Computed values

rutile SnO2, Sn monovacancy (V_Sn), charge -2, spin 1, about Ci symmetry, nucleus: Sn with 6 O at 1.97 to 2.11 Å, 3.41 Å from the atom with the most spin, mean of 2 alike | DFT-HSE06 (remark: this charge is never the stable one; the isotropic part lacks core polarization) | ¹¹⁹Sn isotropic hyperfine parameter: 7.98 MHz | A_dip(¹¹⁹Sn) (A∥ = A_iso + 2A_dip): -0.58 MHz